First-principles data

| Compound | Space group | Case | Functional | Workfunction [eV] | experiment |
|---|---|---|---|---|---|
| NaCl-type SnSe | - | (110) slab, 14.7-Å-thick slab | WC | 4.11 | SnSe (Pnma): work function = 3.9 eV |
| Ga-I | - | (010) slab, 7.8-Å-thick slab | r²SCAN | 4.44 | Ga (Cmce): work function = 4.12 eV (photoelectric) |
| silver oxide AgO | I41/a | (001) slab, 9.2-Å-thick slab | LAK | 5.09 | - |
| palladium nickel germanide PdNiGe2 | Pmn21 | (100) slab, 5.3-Å-thick slab | r²SCAN | 4.45 | - |
| Ta4WC5 | Immm | (010) surface, 4.4 Å film | PBEsol | 3.63 | - |
| Ru-Co-Al compound RuCoAl2 | P4/mmm | (110) slab, 10.3-Å-thick slab | PBE | 4.79 | - |
| nickel sulfide NiS | - | isolated sheet | r²SCAN | 5.06 | - |
| zirconium tantalum carbide ZrTa2C3 | Pmmn | (010) slab, 6.8-Å-thick slab | r²SCAN | 3.39 | - |